DFT results

B2GP-PLYP-D3(BJ)//ωB97X-D3(BJ) run on gaseous WOF4, name: tetrafluorooxotungsten (remark: not checked against measurements) finished: IE_v = 14.40 eV, AIE = 13.09 eV, electron affinity at the fixed neutral geometry = 1.75 eV, adiabatic electron affinity (AEA) = 2.29 eV, vertical detachment energy of the anion = 2.84 eV
HSE06 (relaxed in HSE06) run on N occupying the oxygen site in a-InGaZnO4, in place of an O atom that was bonded to Ga at 1.85 and 1.86 Å and Zn at 2.11 Å, Fermi level at the bottom of the conduction band, with 1/2 N2 and 1/2 O2 as references (remark: a learned potential made the glass; not checked against measurements, and a related check on crystals missed; one site in one model) finished: E_form, charge state 0 = 4.55 eV, E_form, charge state -1 = 3.65 eV
PBEsol (partly with r2SCAN force constants) + T-matrix and Boltzmann transport run on beta-Ga2O3 (#12), Ta incorporated on the Ga sublattice, octahedral Ga site, +2 charge state, free-carrier scattering neglected, defect concentration 1×10²⁰ cm⁻³, directionally averaged (remark: the same calculation in r2SCAN missed its lab check on dopants that give free carriers; the defect's scattering is probably a little low; probably a little high, from the phonon mesh) finished: relative decrease in lattice thermal conductivity κ_L at 300 K = 27 %, additional thermal resistivity at 300 K = 21 m K/kW
r2SCAN-D4//ωB97X-D3(BJ) run on reaction AlHF2(g) + e⁻ → AlF2(g) + H⁻(g) (remark: not checked against measurements) finished: thermodynamic threshold energy at 0 K = 2.78 eV
transition-state theory on ωB97M(2)//PBE0-D3(BJ) run on gas-phase reaction Mo(OiPr)6 + NH3 → Mo(NH2)(OiPr)5 + iPrOH (remark: not checked against measurements; the barrier from the reactants' complex may be much higher) finished: log10(k′/s⁻¹), with k′ the pseudo-first-order rate constant at 100 Pa co-reactant and 200 °C = -9.9, log10(k′/s⁻¹), with k′ the pseudo-first-order rate constant at 100 Pa co-reactant and 300 °C = -8.0, log10(k′/s⁻¹), with k′ the pseudo-first-order rate constant at 100 Pa co-reactant and 400 °C = -6.6
LC-ωPBE-D3(BJ)/SMD//B3LYP-D4 run on aqueous cleavage of the Si-H bond of Si(OSiH3)3-H (a cluster model of silicon's native oxide) by water (helped by HF), 3 added explicit waters, c(etchant) = 1 mol/L, associative path instead of the lowest path located (remark: this method missed its lab check) finished: ΔG‡ at 25 °C (maximum rise in G from the reactants or any prior minimum) = 132.9 kJ mol⁻¹
rev-vdW-DF2//r2SCAN+rVV10 run on Cu(100) with a terrace Br density of 3.9 per nm², etch step *CuBr + *Br → CuBr2(g) (the Cu is an adatom, and takes Br from the terrace), 1.01 nm^2 surface supercell (remark: not checked against measurements; its electronic state is in doubt; the open-shell product is less sure) finished: maximum energy climb along the path through desorption, from any state to a later one = 3.33 eV
r2SCAN ΔSCF on r2SCAN+rVV10 geometries run on clean (0001) face of Al2O3 in the alpha phase, surface Al atom (bonded to 3 O, and to Cl of the adsorbate; 0.3 Å above the adsorbate-free surface's top heavy atom) beside reacted GeCl4 (split into Cl3Ge (on Al and O) and Cl (on Al)), surface coverage 0.73 nm⁻² (remark: its lab check passed, but had no case like this; other products may be lower) finished: Al 2p3/2 BE shift from the substrate signal = 0.19 eV, Al 2p3/2 initial-state shift vs. the substrate line = -0.11 eV, relaxation contribution to the Al 2p3/2 chemical shift with respect to the substrate peak = 0.30 eV
r2SCAN meta-GGA run on rhombohedral CaSi2 (#166), Si-on-Ca antisite finished: defect relaxation volume (96-site supercell) = -6.7 Å3, Q_Bader(Si), antisite = 0.08 e
optB88-vdW//r2SCAN+rVV10 run on non-crystalline SiO2 with 4.1 surface OH groups per square nanometer, reaction O-H* + TiCl4 → O-TiCl3* + HCl at a full inhibitor layer of acetic acid (bound by AcOH + OH* → C2H3O2* + H2O; 3.4 per nm²), simulation cell cross-section 1.45 nm² (remark: not checked against measurements; one patch of a glass that a learned potential made; the slab has a lower form) finished: apparent activation energy relative to the separated reactants = 0.54 eV, barrier height measured from the adsorbed state = 1.42 eV, reaction energy from the separated reactants to the adsorbed products = -0.07 eV, net reaction energy with reactants and products at infinite separation = 0.13 eV
rev-vdW-DF2 run on surface reaction C2H5(a) → C2H4(a) + H(a) on the Si termination of hexagonal MoSi2(10-11) (remark: not checked against measurements) finished: ΔE_rxn (species adsorbed separately) = -0.13 eV
r2SCAN meta-GGA run on amorphous Ru50Zr50 with one Zr atom replaced by Al, averaged over sites (remark: this method missed its lab check; a learned potential made the glass; only 1 site gave a value; sites were chosen for an easy hop of the host's atom) finished: ΔQ relative to Zr self-diffusion (ΔE_m − E_b, vacancy mechanism, E_b > 0 for attraction) = -0.02 eV
r2SCAN ΔSCF run on diamond cubic Si (#227), pair made of a H interstitial and Zn at a substitutional site, charge -1, atom: Zn with 1 H at 1.72 Å and 3 Si at 2.31 to 2.34 Å, part of the defect (remark: such values missed their lab check, which had only other elements; one k-point can split like atoms by about 0.3 eV) finished: Zn 2p core-level shift with respect to Zn_Si in the -2 charge state = 0.77 eV, initial-state Zn 2p binding-energy shift with respect to the Zn_Si defect with charge -2 = 0.51 eV, core-hole screening contribution to the Zn 2p binding-energy shift with respect to substitutional Zn_Si with charge -2 = 0.26 eV
GGA-PBEsol run on LuSi (Cmcm), Lu-Si divacancy (remark: the same calculation in r2SCAN missed its lab check on diffusion in compounds; a lower path may exist) finished: migration barrier along the a axis = 1.74 eV, activation energy for diffusion along a (formation + migration), stoichiometric crystal at 300 °C = 5.50 eV, migration energy along the b axis = 2.01 eV, activation energy for diffusion along b (formation + migration), stoichiometric crystal at 300 °C = 5.78 eV
PBE0-D3(BJ) run on gas-phase reaction Nb(NEt2)5 + NH3 → Nb(NH2)(NEt2)4 + HNEt2 (remark: not checked against measurements; the barrier from the reactants' complex may be much higher) finished: enthalpy of activation at 298 K (one step, relative to separated reactants) = 42.5 kJ mol⁻¹, S(TS) − ΣS(separated reactants) at 298 K and 1 bar, one step = -172 J/(mol K)
RPBE//rev-vdW-DF2 run on reaction Co(tmeda)* → Co(CH3N(CH3)CH2CHN(CH3)CH3)* + H* on Si-terminated CoSi2(111), tmeda: tetramethylethylenediamine (remark: the barrier may be too low, as DFT didn't follow the whole path) finished: barrier height from the adsorbed reactant to the transition state = 0.95 eV
rev-vdW-DF2 run on inward diffusion of O at the ferromagnetic Co(0001) surface, O coverage 2.1 × 10¹⁴ cm⁻², on-surface → subsurface (to 2.15 Å depth), lowest-energy site for each finished: overall energy barrier without zero-point correction = 2.57 eV, zero-point energy correction to the barrier = 0 eV, frequency prefactor evaluated at 300 °C = 5.2e+12 s⁻¹
harmonic transition-state theory on RPBE//rev-vdW-DF2 run on the reaction Ti(C2H5)Br3* + H* → TiBr3* + C2H6* on Al-terminated Al3Ti(110) (remark: the program warned about an electronic state) finished: base-10 logarithm of the per-site reverse rate constant in s⁻¹ at 300 °C and unit coverages = -1.4
LDA on r2SCAN+rVV10 geometries run on Pca2_1 ZrO2 (001) slab in vacuum (6 cation layers), polar along c, 2 F⁻_ads (positive face) and 2 F_O (negative face) per 27 Å² surface cell, polarity labels refer to the as-cut slab (remark: not checked against measurements) finished: parent-crystal ΔE vs. bulk monoclinic (P21/c) = 40.1 meV per cation
B2GP-PLYP-D3(BJ)//ωB97X-D3(BJ) run on polar dissociation of an isolated CClBr2I molecule to CClBrI⁺ and Br⁻ by electron impact (remark: not checked against measurements) finished: thermodynamic threshold energy at 0 K = 6.65 eV
r2SCAN+rVV10 run on non-crystalline HfO2 with 6.7 surface OH groups per square nanometer, reaction O-H* + HfCp2Me2 → O-Hf(C5H5)2Me* + CH4 (HfCp2Me2 = bis(cyclopentadienyl)dimethylhafnium) at a full inhibitor layer of butanethiol (bound by BuSH + OH* → C4H9S* + H2O; 3.3 per nm²), simulation cell cross-section 1.19 nm² (remark: not checked against measurements; a surface atom is drawn up, over an unknown barrier; one patch of a glass that a learned potential made; the separated products may be too high) finished: net reaction energy with reactants and products at infinite separation = -0.59 eV
transition-state theory on r2SCAN+rVV10 run on clean ruthenium (0001) surface, reaction [C6H15O3Si]* + MoO2Cl2 → Cl* + [C6H15O3Si]MoO2Cl* at a full inhibitor layer of trimethoxy(propyl)silane (bound by Si(nPr)(OMe)3 → SiC6H15O3* + ½ H2; 1.9 per nm²), cell footprint 1.57 nm², gas pressure set to 10 Pa (remark: not checked against measurements; from a constrained structure, not a true saddle; other bonds change too; the adsorbed precursor is ionized, so this holds only at about one per cell; the product can fall back, so it assumes a further step that takes 1 s; the top may be a constrained point on the way into the layer; with estimated vibrations) finished: log10 of the site-normalised net rate (s⁻¹) at 250 °C, parallel reactions not considered = -0.5, log10 of the site-normalised net rate (s⁻¹) at 400 °C, parallel reactions not considered = -3.4, log10 of the site-normalised net rate (s⁻¹) at 550 °C, parallel reactions not considered = -5.2
r2SCAN+rVV10//rev-vdW-DF2 run on reaction SiOC(CH3)(CHC(CH3)(O))* → acac* + Si* on Ru/Si-terminated CsCl-type RuSi(110), acac: acetylacetonate (remark: the same calculation in rev-vdW-DF2 missed its lab check) finished: barrier height from the adsorbed reactant to the transition state = 1.10 eV
HSE06 on r2SCAN geometries run on amorphous In-Ga-Zn oxide (In:Ga:Zn = 2:1:1), O atom (bonded to 2 In and 2 Zn; 2.76 Å from the defect) at an O vacancy (charge +2; the missing O was bonded to 2 In, 1 Ga and 1 Zn; nearest metals Zn at 2.2 Å, Ga at 2.4 Å, In at 2.4 Å, In at 2.6 Å and Zn at 3.5 Å) (remark: such values missed their lab check; a learned potential made the glass) finished: ¹⁷O quadrupolar coupling constant C_Q = 1.80 MHz
DD-PBE0 on HSE06 geometries run on wurtzite GaN (P63mc), B on Ga's site next to a vacancy of Ga, charge -2, spin 1/2, about C1 symmetry, nucleus: Ga with 4 N at 1.93 to 1.99 Å, 1.99 Å from the atom with the most spin (remark: the isotropic part lacks core polarization) finished: isotropic hyperfine parameter a(⁶⁹Ga) = -95.6 MHz, dipolar hyperfine coupling T(⁶⁹Ga) (A∥ = A_iso + 2T) = -1.56 MHz
ωB97M-V//r2SCAN+rVV10 run on HBr precursor or gas species adsorbed on hydroxylated anatase TiO2(001), terminal OH site density 4.7/nm², coverage 0.78 per nm², reacted: split into Br (unbound) and H (on O), 1 Br-H bond opened (remark: not checked against measurements; the real surface's reconstruction is left out; other products may be lower) finished: adsorption energy of the reacted state relative to the gas-phase molecule (negative if exothermic) = -0.38 eV
PBEsol on r2SCAN geometries run on InP (F-43m), twin lamella three spacings thick on (111), both faces together (remark: not checked against measurements) finished: planar fault energy = 18.2 mJ/m²
DFT-LDA run on (Sr, Si)-codoped w-AlN with Sr on 12.5% and Si on 12.5% of cation sites, zero pressure, one Al36Sr6Si6N48 SQS, single-domain state (remark: not checked against measurements) finished: e33 = 1.23 C m⁻², e31 = -0.47 C m⁻², e15 = -0.42 C m⁻², thin-film piezoelectric stress constant e31,f (clamped) = -0.88 C m⁻²
harmonic transition-state theory on RPBE//rev-vdW-DF2 run on *AlCl2F → *AlCl2 + *F on the Al/Rh-terminated RhAl(110) facet finished: lg(k_fwd/s⁻¹) at 200 °C = 6.8, lg(k_fwd/s⁻¹) at 300 °C = 8.0, lg(k_fwd/s⁻¹) at 400 °C = 8.8, base-10 logarithm of the per-site reverse rate constant in s⁻¹ at 300 °C and unit coverages = 10.8, log10 of the fraction of gas-phase collisions with the surface that lead to reaction at 300 °C = -0.2
r2SCAN+rVV10 run on SiH4 on the fully C–H terminated 4H-SiC(000-1) surface, undissociated, 1.02 molecules/nm² finished: substrate deformation energy E_def,sub = 0.00 eV, E(adsorbate in adsorbed geometry) − E(relaxed free adsorbate) = 0.00 eV, interaction energy between the deformed adsorbate and the deformed surface = -0.16 eV, dispersion component of the adsorption energy from the nonlocal correlation functional = -0.12 eV, zero-point energy change upon adsorption (ΔZPE) = 0.02 eV, harmonic wavenumber of the highest-frequency adsorbate mode = 2237 cm^-1
ωB97X-D3(BJ) run on gaseous WH2Cl⁻, quintet, anion of: chlorodihydridotungsten finished: harmonic vibrational frequency of mode 1 of 6 (ascending order) = 231 cm^-1, harmonic vibrational frequency of mode 2 of 6 (ascending order) = 287 cm^-1, harmonic vibrational frequency of mode 3 of 6 (ascending order) = 296 cm^-1, harmonic vibrational frequency of mode 4 of 6 (ascending order) = 593 cm^-1, harmonic vibrational frequency of mode 5 of 6 (ascending order) = 1702 cm^-1, harmonic vibrational frequency of mode 6 of 6 (ascending order) = 1758 cm^-1
ωB97M-V/C-PCM//B3LYP-D4 run on the aqueous cleavage of the Ge-H bond of Ge(SiH3)2F-H (a cluster model of SiGe) by F⁻, 3 further explicit waters, etchant at 1 mol/L, associative path (remark: this method missed its lab check; ωB97M-V's barriers for Ge and SiGe are far above those from measured etch rates) finished: ΔG‡ at 25 °C (maximum rise in G from the reactants or any prior minimum) = 147.2 kJ mol⁻¹, per-bond log10 TST rate (rate in s⁻¹) for 1 M etchant at T = 25 °C = -13.0